Calculated properties

We ran optB88-vdW//rev-vdW-DF2 on the reaction Rh(acac)(cod)* → Rh(cyclo[CCH2CH2CHCHCH2CH2CH])(acac)* + H* on Rh(211) precovered with 11.2 B per nm² (1.78 nm² cell, acac: acetylacetonate, cod: 1,5-cyclooctadiene) (remark: the same calculation in rev-vdW-DF2 missed its lab check on clean surfaces' barriers) and found that its energy of the transition state relative to the gas-phase reactant is -2.36 eV.